{"formula": "alpha-quartz GeO₂", "sg": "P3₁21", "case": "Fᵢ center, in the most stable geometry along its diffusion pathway", "xc": "HSE06", "remark": "a rival form or path lies close; not checked against measurements", "lowest principal value of the elastic dipole (positive if it expands the crystal) (charge +1, Fermi level at the valence band top) [eV]": 0.7, "middle principal value of the elastic dipole (positive if it expands the crystal) (charge +1, Fermi level at the valence band top) [eV]": 1.8, "highest principal value of the elastic dipole (positive if it expands the crystal) (charge +1, Fermi level at the valence band top) [eV]": 3.1}
{"formula": "4H-SiC", "sg": "P63mc", "case": "B on C's site next to Be on Si's site, in its lowest form at each charge", "xc": "r2SCAN", "remark": "not checked against measurements", "lowest principal value of the elastic dipole (positive if it expands the crystal) (charge -1, Fermi level at the valence band top) [eV]": -1.1, "middle principal value of the elastic dipole (positive if it expands the crystal) (charge -1, Fermi level at the valence band top) [eV]": 7.1, "highest principal value of the elastic dipole (positive if it expands the crystal) (charge -1, Fermi level at the valence band top) [eV]": 11.5}
{"formula": "wurtzite GaN", "sg": "P63mc", "case": "Fe on Ga's site next to interstitial N, in its lowest form at each charge", "xc": "r2SCAN", "remark": "not checked against measurements", "lowest principal value of the elastic dipole (positive if it expands the crystal) (charge +1, Fermi level at the valence band top) [eV]": 8.6, "middle principal value of the elastic dipole (positive if it expands the crystal) (charge +1, Fermi level at the valence band top) [eV]": 12.0, "highest principal value of the elastic dipole (positive if it expands the crystal) (charge +1, Fermi level at the valence band top) [eV]": 20.8}
{"formula": "wurtzite AlN", "sg": "P6₃mc", "case": "Li_Al–Zn_Al, most favourable atomic arrangement for each defect charge", "xc": "DD-r2SCAN", "remark": "the spin is unsure; not checked against measurements", "lowest principal value of the elastic dipole (positive if it expands the crystal) (charge 0) [eV]": 8.3, "middle principal value of the elastic dipole (positive if it expands the crystal) (charge 0) [eV]": 12.8, "highest principal value of the elastic dipole (positive if it expands the crystal) (charge 0) [eV]": 13.5}